Computed values

According to r²SCAN, substitutional Mg on the Ni sublattice at the Σ9 (221)/[1-10] STGB in CsCl-type NiAl (1 solute atom per 0.74 nm²) (remark: not checked against measurements) has an E_seg at the most stable segregation site, relative to a substitutional site in bulk NiAl (negative if bound) of -0.63 eV.